{"compound": "VTa₂C₂", "space_group": "R3̄m", "method": "hybrid DFT (HSE06)", "calculated band-gap energy [eV]": 0.00}
{"compound": "PtMgSrGe₂", "space_group": "I4̄m2", "system": "(001) plane strained biaxially by +2.25%", "method": "hybrid DFT (HSE06)", "calculated band-gap energy [eV]": 0.00}
{"compound": "PdZnSrGe₂", "space_group": "I4̄m2", "system": "lattice parameters set to SrMgPdGe₂ values", "method": "DFT (r2SCAN)", "calculated band-gap energy [eV]": 0.00}
{"compound": "GaRbCs₂F₆", "space_group": "Fm3̄m", "method": "SCAN", "calculated band-gap energy [eV]": 7.11}
{"compound": "MgZrPdGa", "space_group": "F-43m", "method": "DFT (LDA)", "calculated band-gap energy [eV]": 0.00}
{"compound": "α-quartz GeO2", "space_group": "P3121", "method": "WC", "calculated band-gap energy [eV]": 2.98, "experiment": "band gap 6.6 eV (hexagonal, quartz type)"}
{"compound": "SnCN₂", "space_group": "P6₃/mmc", "method": "hybrid DFT (HSE06)", "remark": "doubtful", "calculated band-gap energy [eV]": 0.46}
{"compound": "Al₄Ni₂ScCa", "space_group": "Amm2", "method": "HISS+SOC", "calculated band-gap energy [eV]": 0.00}